DFT results

Q: What does PBEsol (partly with r2SCAN force constants) + T-matrix and Boltzmann transport give for a Ta dopant on a C site (Ta(C)) in 3C-SiC in F-43m, cubic (q = +3, Ta relaxed into a vacancy–Ta_i-like complex, phonon–electron scattering omitted, n_def = 1 × 10^20 cm^-3) (remark: the same calculation in r2SCAN missed its lab check on dopants that give free carriers; the defect's scattering is probably a little low; may not be converged in the phonon mesh)?
A: The lattice thermal conductivity at 300 K (free paths limited by boundaries to 20 nm) is 22.4 W/(m K), the lattice thermal conductivity at 300 K (free paths limited by boundaries to 100 nm) is 37.8 W/(m K) and the lattice thermal conductivity at 300 K (free paths limited by boundaries to 1000 nm) is 50.9 W/(m K).